First-principles data

BiSb$_{3}$SeTe$_{5}$ (R3m, rhombohedral) (under uniaxial strain of +1.5% in the [1-100] direction) was studied in PET-MAD-S 1.6+D3(BJ) (machine-learned potential), where its strain energy E$_{s}$ equals 1.012 meV atom⁻¹ and its tension-positive uniaxial stress equals 0.661 GPa.
Al$_{2}$O$_{5}$Ti (Cmc2$_{1}$, orthorhombic) was studied in GGA-PBEsol, where its harmonic average of the effective mass of holes over crystal directions equals 1.624 m₀.
fluorite CaF$_{2}$ was studied in GGA-PBEsol, where its lowest optical-branch frequency at the BZ center (negative for an imaginary mode) equals 254.0 cm-1, its orientationally averaged electronic relative permittivity ε$_{r}$,∞ equals 2.313, its polarization-averaged long-wavelength refractive index equals 1.521 and its optical birefringence (extraordinary minus ordinary) equals 0.000. As measured, it has an electronic permittivity of 2.06 and a refractive index of 1.4338 (cubic, single crystal, at 589 nm, 298 K). As measured, CaF2 (Fm-3m) has a size of the birefringence of 0.0025 (evaporated film, from columnar microstructure, optic axis normal to film).
Bi$_{2}$O$_{2}$Te (I4/mmm, tetragonal) was studied in WC, where its N(E) within ~0.2 eV of E$_{F}$ equals 0.046 states/eV per atom.
Mn2SSe (C222) was studied in TPSS, where its conduction-band effective mass equals 1.09 m₀.
Within GGA-PBEsol, NiFeSb (F-43m) (remark: not the ground state) is found to have a N(E) within ~0.2 eV of E$_{F}$ of 1.869 states/eV per atom, a mean Fermi velocity ⟨v$_{F}$⟩ of 1.691 10⁵ m/s, a spin polarization ratio near the Fermi energy of -78.96 %, a G$_{H}$ of 27.86 GPa, a Young's modulus E in the Hill approximation of 77.95 GPa and a c$_{11}$ of 155.3 GPa.
Al$_{2}$Mo (I4$_{1}$/amd, tetragonal) was studied in GGA-PBE (remark: doubtful: the average over energy may be far from the value at the Fermi level itself, and can even change the other way), where its N(E) within ~0.4 eV of E$_{F}$ equals 0.787 states/eV per atom.
Within WC, CdMg$_{2}$Se$_{6}$Zn$_{3}$ (P3m1, trigonal) (biaxial ε$_{∥}$ = -1%, (11-20) plane) is found to have a volume of 25 A^3/atom.